At the r²SCAN level, a Si vacancy with added 3 H near the interface of SiO2 on 4H-SiC(11-20) (2.3 Å into the 4H-SiC from interface 1) (remark: one site in one model; the defect moves or rebonds away from this site; its rebonding leaves an atom further out short of a bond; not checked against measurements) shows a binding energy (positive if bound) relative to 3 separate atoms of interstitial H 6.8 Å into the 4H-SiC (Fermi level at the VBM of 4H-SiC) of 5.14 eV and a binding energy (positive if bound) relative to 3 separate atoms of interstitial H 6.8 Å into the 4H-SiC (Fermi level at mid-gap of 4H-SiC) of 11.25 eV.
At the r2SCAN+rVV10 level, GeCl4 adsorbate on a bare m-ZrO2(-111) slab (molecular adsorption, coverage 0.75 nm⁻²) (remark: not checked against measurements; at best metastable, as a reacted form is lower in r2SCAN+rVV10) shows an adsorption energy (negative if bound) of -1.77 eV.